First-principles data

Formula & System & Functional & Remark & Result \\
\hline
Cu (111), bare & reaction benzaldehyde → C7H5O* + H* (by C-H scission), A = 0.88 nm² per cell & r2SCAN+rVV10 & this method missed its lab check on barriers & energy barrier with respect to the adsorbed state 1.07 eV; apparent barrier (transition state vs. separated reactants) -0.02 eV \\
amorphous SiO$_2$ surface with 1.4 free OH/nm² & etch step (*O)3SiF + H2O(g) → (*O)2SiF(OH) + *OH (H2O breaking the Si-O back bond), central Si with r(Si–F) = 1.58 Å and r(Si–O) = 1.62, 1.64, 1.66 Å before reaction, scissile bond 1.66 Å, A$_{cell}$ = 1.45 nm² & RPBE//r2SCAN+rVV10 & r2SCAN+rVV10 missed its lab check on barriers; a higher saddle may lie on the way; one patch of a glass that a learned potential made; one site of one small amorphous model; the surface is metastable, as it has a lower form & reaction barrier measured from the adsorbed initial state 0.70 eV; E(TS) − E(separated reactants) 0.63 eV; reverse barrier 1.65 eV \\
H-terminated Si(111) (one H per surface Si atom) & etch step (*Si)Si(OH)3 + HF(g) → *SiH + SiF(OH)3(g) (HF breaking the last Si-Si back bond), simulation cell of 1.15 nm² & HSE06-D3(BJ)//r2SCAN+rVV10 with a CCSD(T) cluster correction & r2SCAN+rVV10 missed its lab check on barriers & reaction barrier measured from the adsorbed initial state 1.88 eV; E(TS) − E(separated reactants) 1.41 eV; energy barrier for the back reaction from the adsorbed product complex 2.95 eV \\
amorphous organosilicate dielectric (SiCOH) averaging 0.67 methyl groups per silicon atom (simulated as Si$_{27}$C$_{18}$O$_{45}$H$_{54}$) & reaction Si-O + HF → Si-F + H-O of one molecule with one Si-O bond, for the bond with the lowest-energy transition state found & r2SCAN on r2SCAN+rVV10 geometries & barely checked against measurements; the glass is a bond-switching model; probably about 0.2 eV too low, to judge by coupled cluster on molecules & barrier to reaction from the molecule's energetically most favourable state beside the bond 1.01 eV \\